Crystal & Space group & System & Theory & Remark & Isotropic ²⁷Al hyperfine coupling a [MHz] & Axial ²⁷Al hyperfine coupling b (A∥ = a + 2b) [MHz] \\
\hline
alpha-Al2O3 & R-3c & Ge on Al's site next to Zr on Al's site, charge -1, spin 1/2, about C3 symmetry, nucleus: Al with 6 O at 1.79 to 1.99 Å, 2.99 Å from the atom with the most spin, mean of 3 alike & DD-PBE0 on HSE06 geometries & the isotropic part lacks core polarization & 3.51 & 0.41 \\